DFT results

## melt-quenched amorphous 24.2Nb2O5–41HfO2–34.8ZrO2 (mol%)
r2SCAN+rVV10 results
remark: a learned potential made the glass
optical relative permittivity ε_opt: 4.72
static dielectric constant κ: 21.5

## melt-quenched amorphous 44.9Al2O3–55.1HfO2 (mol%)
r2SCAN+rVV10 results
remark: a learned potential made the glass
optical relative permittivity ε_opt: 3.46
static dielectric constant κ: 13.0

## melt-quenched amorphous As45Te29Se26
r2SCAN+rVV10 results
remark: a learned potential made the glass
optical relative permittivity ε_opt: 13.1
static dielectric constant κ: 21.6

## melt-quenched amorphous Ge35Sb15S50
r2SCAN+rVV10 results
remark: a learned potential made the glass
optical relative permittivity ε_opt: 9.54
static dielectric constant κ: 18.0

## amorphous Ge31In18S41Te10
r2SCAN+rVV10 results
remark: a learned potential made the glass
optical relative permittivity ε_opt: 11.2
static dielectric constant κ: 24.5

## melt-quenched amorphous Ge43Se40Te17
r2SCAN+rVV10 results
remark: a learned potential made the glass
optical relative permittivity ε_opt: 10.7
static dielectric constant κ: 18.7

## melt-quenched amorphous 58TiO2–13.6Ta2O5–28.4TeO2 (mol%)
r2SCAN+rVV10 results
remark: a learned potential made the glass
optical relative permittivity ε_opt: 5.01
static dielectric constant κ: 27.5

## amorphous Si63La37 oxynitride with 30% N
r2SCAN+rVV10 results
remark: a learned potential made the glass
optical relative permittivity ε_opt: 3.62
static dielectric constant κ: 13.6

## melt-quenched amorphous 57.5In2O3-42.5SnO2 (mol%)
r2SCAN+rVV10 results
remark: a learned potential made the glass
optical relative permittivity ε_opt: 4.45
static dielectric constant κ: 16.7

## melt-quenched amorphous 65.4ZnO–23.5Ga2O3–11.1HfO2 (mol%)
r2SCAN+rVV10 results
remark: a learned potential made the glass
optical relative permittivity ε_opt: 3.87
static dielectric constant κ: 13.2

## melt-quenched amorphous 58.2TiO2–21.2La2O3–20.6HfO2 (mol%)
r2SCAN+rVV10 results
remark: a learned potential made the glass
optical relative permittivity ε_opt: 4.66
static dielectric constant κ: 25.1

## melt-quenched amorphous 35.3La2O3–33.1HfO2–23ZrO2–8.6Sc2O3 (mol%)
r2SCAN+rVV10 results
remark: a learned potential made the glass
optical relative permittivity ε_opt: 4.28
static dielectric constant κ: 22.9

## melt-quenched amorphous 69.3HfO2–30.7Sc2O3 (mol%)
r2SCAN+rVV10 results
remark: a learned potential made the glass
optical relative permittivity ε_opt: 4.31
static dielectric constant κ: 20.4

## melt-quenched amorphous 36.1Al2O3–36.1SiO2–14.3B2O3–13.5ZrO2 (mol%)
r2SCAN+rVV10 results
remark: a learned potential made the glass
optical relative permittivity ε_opt: 2.62
static dielectric constant κ: 6.71

## melt-quenched amorphous 76HfO2-24GeO2 (mol%)
r2SCAN+rVV10 results
remark: a learned potential made the glass
optical relative permittivity ε_opt: 3.96
static dielectric constant κ: 15.0

## melt-quenched amorphous 68.4TiO2–15HfO2–7Nb2O5–9.6SiO2 (mol%)
r2SCAN+rVV10 results
remark: a learned potential made the glass
optical relative permittivity ε_opt: 4.99
static dielectric constant κ: 24.0

## melt-quenched amorphous 52.1ZrO2–43.8HfO2–4.2La2O3 (mol%)
r2SCAN+rVV10 results
remark: a learned potential made the glass
optical relative permittivity ε_opt: 4.52
static dielectric constant κ: 24.3

## melt-quenched amorphous 42.9Ta2O5–45.7ZrO2–11.4SiO2 (mol%)
r2SCAN+rVV10 results
remark: a learned potential made the glass
optical relative permittivity ε_opt: 4.23
static dielectric constant κ: 19.1

## melt-quenched amorphous Si0.72Ba0.28O0.86N0.573
r2SCAN+rVV10 results
remark: a learned potential made the glass
optical relative permittivity ε_opt: 3.19
static dielectric constant κ: 10.9

## melt-quenched amorphous 77.3SnO2-14.7In2O3-8Ga2O3 (mol%)
r2SCAN+rVV10 results
remark: a learned potential made the glass
optical relative permittivity ε_opt: 4.25
static dielectric constant κ: 14.4

## amorphous Al49Si33B18 oxynitride with 39% N
r2SCAN+rVV10 results
remark: a learned potential made the glass
optical relative permittivity ε_opt: 3.14
static dielectric constant κ: 7.85

## melt-quenched amorphous 58.8Y2O3–9.2Al2O3–16.8ZrO2–15.1HfO2 (mol%)
r2SCAN+rVV10 results
remark: a learned potential made the glass
optical relative permittivity ε_opt: 3.93
static dielectric constant κ: 18.5

## amorphous Si46B30P24 oxide
r2SCAN+rVV10 results
remark: a learned potential made the glass
optical relative permittivity ε_opt: 2.21
static dielectric constant κ: 4.05

## melt-quenched amorphous 69ZnO–26HfO2–5SiO2 (mol%)
r2SCAN+rVV10 results
remark: a learned potential made the glass
optical relative permittivity ε_opt: 3.98
static dielectric constant κ: 15.9